{"formula": "titanium hydride Ti4H3", "sg": "Pm-3m", "xc": "GGA-PBE", "average volume per atom [Å^3/atom]": 10}
{"formula": "PbMgF6", "sg": "Fm-3m", "xc": "r²SCAN", "heat of formation [eV atom⁻¹]": -2.7}
{"formula": "cesium silver copper telluride CsAgCu2Te2", "sg": "P-1", "xc": "r²SCAN+rVV10", "average volume per atom [Å^3/atom]": 26}
{"formula": "intermetallic Hf2CoCu", "sg": "Fm-3m", "xc": "GGA-PBE", "magnetic moment per atom [Bohr magnetons per atom]": 0.0}